crystal	symmetry	case	method	remark	result
otherwise H-covered Si(111)	-	band of the symmetric Si-Cl stretch of Cl bonded to Si (mixed with the Si-Si stretch of SiH bonded to two Cl and Si; one mode per cell) at the reacting site after the step SiHCl3(g) → SiHCl2* + Cl* (at two neighbouring top atoms (bare Si and bare Si)), 1.2 nm² cell	r2SCAN+rVV10	the product may have lower forms	harmonic wavenumber 541 cm-1; harmonic wavenumber with deuterium substituted for hydrogen 519 cm-1
α-cristobalite SiO2(101) slab bearing 4.9 single silanols (≡Si-OH) per square nanometer of surface	-	band of the bend of OH bonded to Si (mixed with the Si-O stretch of OH bonded to Si; motion of the slab's own bonds; the lower in wavenumber of 2 such; one mode per cell) at the reacting site before the step O-SiMe3* + Al2Me6 → O-Al2Me5* + SiMe4 (earlier: SiMe3(NMe2) binds at O-H and loses NMe2 as HNMe2), simulation cell of 1.6 nm²	r2SCAN+rVV10	such values missed their lab check in r2SCAN+rVV10	harmonic wavenumber 886 cm-1
amorphous InGaZnO4 surface with 6.9 OH groups per nm²	-	band of the antisymmetric Al-C stretch of CH3 bonded to Al (mixed with the skeletal bend at Al bonded to two C and two O; one mode per cell) at the reacting site before the step O-H* + O-AlMe2* → (O)2AlMe* + CH4 (earlier: AlMe3 monomer binds at O-H and loses Me as CH4), simulation cell of 1.2 nm²	r2SCAN+rVV10	such values missed their lab check in r2SCAN+rVV10; one small patch, and a learned potential made the glass; noisy force constants	harmonic wavenumber 681 cm-1
zinc-blende indium phosphide	F-43m	cadmium-hydrogen pair (Cd_In–H_i), charge 0, C3v symmetry, local vibrational mode: the 2nd highest of 3 found about its light atoms, a bend or wag of H across its bond to P, 2-fold degenerate	r²SCAN	-	harmonic wavenumber 460 cm-1; harmonic wavenumber for a supercell of 64 lattice sites with single-k-point sampling 484 cm-1
NH2/NH-terminated β-Si3N4(0001) (6.0 NH2 nm⁻², 6.0 NH nm⁻²)	-	band of the antisymmetric Hf-N stretch of N bonded to two C and Hf (mixed with the rock of CH3 bonded to N; one mode per cell) at the reacting site after the step N-H* + Hf(NMe2)4 → N-Hf(NMe2)3* + HNMe2, simulation cell of 1.5 nm²	rev-vdW-DF2	such values missed their lab check in r2SCAN+rVV10; the product may have lower forms; less sure, as it couples to atoms that were held	harmonic wavenumber 507 cm-1
bare Mo(110)	-	band of the C-C stretch of CH bonded to two C, Mo and Pt (mixed with the bend of CH bonded to two C and three Mo; the higher in wavenumber of 2 such; one mode per cell) at the reacting site after the step Pt(MeCp)Me3 → Pt(MeCp)Me2* + Me*, 1.1 nm² cell	rev-vdW-DF2	such values missed their lab check in r2SCAN+rVV10; other bonds also changed, which the equation doesn't show; the product may have lower forms	harmonic wavenumber 841 cm-1
bare Rh(111)	-	band of the antisymmetric C-H stretch of CH3 bonded to C (the highest in wavenumber of 3 such; 2 modes per cell) at the reacting site after the step ZnEt2 → ZnEt* + Et*, 1.0 nm² cell	GGA-PBEsol	such values missed their lab check in r2SCAN+rVV10; the product may have lower forms	harmonic band position averaged over modes with intensities as weights 2995 cm-1
c-indium oxide	-	substitutional sodium on the indium site, charge -2, S6 symmetry, local vibrational mode: the only one, 2-fold degenerate, in a phonon gap	r²SCAN	its lab check passed, but had no case like this; may lie within the host's longitudinal optical band	harmonic wavenumber 273 cm-1
Ru(0001) (clean)	-	band of the C-H stretch of CH bonded to two C and Ru (the higher in wavenumber of 2 such; 5 modes per cell) at the reacting site after the step RuCp2 → Ru(C5H5)* + C5H5*, simulation cell of 1.0 nm²	GGA-PBEsol	such values missed their lab check in r2SCAN+rVV10; the product may have lower forms	harmonic band position averaged over modes with intensities as weights 3167 cm-1
HfO2 (hafnium oxide)	Pca21	hydrogen-hydrogen pair (H_i–H_i), charge -2, C1 symmetry, local vibrational mode: the 3rd highest of 6	r²SCAN	-	harmonic wavenumber 1400 cm-1; harmonic wavenumber for a supercell of 96 lattice sites with single-k-point sampling 1398 cm-1; harmonic LVM frequency ω after D substitution of both H atoms in the defect 1008 cm-1
wurtzite gallium nitride	P63mc	zinc-beryllium pair (Zn_Ga–Be_i), charge +1, Cs symmetry, local vibrational mode: the 2nd highest of 7	r²SCAN	may lie within the host's longitudinal optical band	harmonic wavenumber 782 cm-1
alpha-alumina	R-3c	carbon-zinc pair (C_Al–Zn_Al), charge +1, C1 symmetry, local vibrational mode: the highest of 3, mainly a stretch of O-C	RPBE at r2SCAN's lattice	its lab check passed, but had no case like this	harmonic wavenumber 1422 cm-1
zinc-blende ZnS(110) slab bearing two intact H2S, one SH and one H for every three surface Zn atoms	-	band of the S-H stretch of SH bonded to Zn (mixed with the free S-H stretch of hydrogen-bonded SH2 bonded to Zn; one mode per cell), simulation cell of 1.2 nm²	GGA-PBEsol	-	harmonic wavenumber 2580 cm-1
hydroxylated hexagonal La2O3(0001) surface with 10.0 OH/nm²	-	band of the bend of OH bonded to three La (the 3rd highest in wavenumber of 3 such; 2 modes per cell) at the reacting site before the step O-HfCl3* + H2O → O-HfCl2(OH)* + HCl (earlier: HfCl4 binds at O-H and loses Cl as HCl), simulation cell of 1.2 nm²	r2SCAN+rVV10	such values missed their lab check in r2SCAN+rVV10; one of several forms of this termination; less sure, as it couples to atoms that were held	harmonic band position averaged over modes with intensities as weights 577 cm-1; harmonic wavenumber with deuterium substituted for hydrogen 424 cm-1
Ir(111) (clean)	-	band of the Ir-C stretch of CH2 bonded to C and Ir (mixed with the skeletal bend at CH2 bonded to two C; one mode per cell) at the reacting site after the step Ru(EtCp)2 → C14H17Ru* + H* (Ru(EtCp)2 dissociates at a C-H bond of an ethyl's CH3), simulation cell of 1.0 nm²	GGA-PBEsol	such values missed their lab check in r2SCAN+rVV10; the product may have lower forms	harmonic wavenumber 473 cm-1
wurtzite beryllium oxide	P63mc	vacancy-hydrogen pair (V_O–H_i), charge -1, Cs symmetry, local vibrational mode: the 3rd highest of 3	r²SCAN	-	harmonic wavenumber 1497 cm-1; harmonic frequency with the defect's H replaced by D 1113 cm-1